Simulation summary

PF3 adsorbed on the Mo(110) surface precovered with 6.8 × 10^14 O atoms/cm², 1.75 nm² cell / r2SCAN+rVV10//rev-vdW-DF2 (remark: the same calculation in rev-vdW-DF2 missed its lab check on clean surfaces; the clean surface's cell may differ in width) / change in adsorption energy relative to the clean surface (positive = weaker binding): 0.13 eV
Al(CH3)3(ads) on (Al,Sc)-terminated Al3Sc(111) with Cl preadsorbed at 8.6 nm⁻², 1.16 nm² cell / RPBE//rev-vdW-DF2 (remark: the same calculation in rev-vdW-DF2 missed its lab check on clean surfaces; it binds differently on the clean surface) / change in adsorption energy relative to the clean surface (positive = weaker binding): 0.67 eV
CH3 adsorbed on Ru(0001) precovered with 1.9 (EtCp) per nm², 1.59 nm² cell / r2SCAN+rVV10//rev-vdW-DF2 (remark: the same calculation in rev-vdW-DF2 missed its lab check on clean surfaces; the clean surface's cell may differ in width) / change in adsorption energy relative to the clean surface (positive = weaker binding): 0.24 eV
O2 adsorbed on Rh(111) precovered with 6.0 CO per nm², 1.01 nm² cell / rev-vdW-DF2 (remark: this method missed its lab check on clean surfaces; an adsorbed state may be short-lived) / change in adsorption energy relative to the clean surface (positive = weaker binding): 0.22 eV
Ir(MeCp)(cod) adsorbed on Ir(111) precovered with 5.6 NH per nm², 1.61 nm² cell, cod: 1,5-cyclooctadiene / optB88-vdW//rev-vdW-DF2 (remark: the same calculation in rev-vdW-DF2 missed its lab check on clean surfaces; the layer has a lower arrangement that the search missed; the search may have missed a lower arrangement of the layer; it binds differently on the clean surface) / change in adsorption energy relative to the clean surface (positive = weaker binding): 0.06 eV
Me-amd adsorbed on Al/Ni-terminated NiAl(110) precovered with 4.9 CN per nm², 1.64 nm² cell, Me-amd: N,N'-dimethylacetamidinate / RPBE//rev-vdW-DF2 (remark: the same calculation in rev-vdW-DF2 missed its lab check on clean surfaces; the clean surface's cell may differ in width) / change in adsorption energy relative to the clean surface (positive = weaker binding): -0.22 eV
HCl adsorbed on Si-terminated CoSi2(111) precovered with 2.0 Co(Cp) per nm², 1.49 nm² cell / rev-vdW-DF2 (remark: this method missed its lab check on clean surfaces; the clean surface's cell may differ in width) / change in adsorption energy relative to the clean surface (positive = weaker binding): -0.38 eV
SiH4(ads) on C54-TiSi2(111) (Si-term., 10.3 Cl/nm² preadsorbed), 1.36 nm² cell / r2SCAN+rVV10//rev-vdW-DF2 (remark: the same calculation in rev-vdW-DF2 missed its lab check on clean surfaces; the surface itself rearranges; the layer rearranges into a lower form than its reference; a pose with a barely broken bond is lower; an adsorbed state may be short-lived; the layer has a lower arrangement that the search missed; may include a further rebuilding of the surface) / change in adsorption energy relative to the clean surface (positive = weaker binding): 0.01 eV
Ni(acac)2 adsorbed on Ni/Si-terminated NiSi(111) precovered with 2.6 H per nm², 1.54 nm² cell, acac: acetylacetonate / rev-vdW-DF2 (remark: this method missed its lab check on clean surfaces; it binds differently on the clean surface) / change in adsorption energy relative to the clean surface (positive = weaker binding): 0.46 eV